Computed values

According to CCSD(T)//ωB97X-D3(BJ), the gas-phase dissociative ionization e⁻ + SeH(OiPr) → SeH + OiPr⁺ (rearranged) + 2 e⁻ (remark: not checked against measurements) has a thermochemical threshold E<sub>th</sub>(0 K) of 7.93 eV.